Computed values

formula; symmetry; system; theory; calculated band gap [eV]
CdNi; No. 166; -; DFT (PBEsol); 0.00
RbAgS; No. 194; -; HSE06 hybrid DFT; 1.33
MnAl; No. 221; biaxially strained by -1.6% in the (110) plane; HSE06 hybrid DFT; 0.00
ScSe2; P-1; -; r²SCAN+SOC; 0.39